1. tetragonal AuB (space group P4/nmm): AM05 cell volume per atom 12 A^3/atom